β-Si3N4 (space group P63/m) (+2% uniaxial strain along [0001]) was studied in r²SCAN, where its mean transverse strain equals -0.360 %.
Within rev-vdW-DF2, Ge2W (space group I4/mmm) is found to have an energy of formation of 0.16 eV/atom.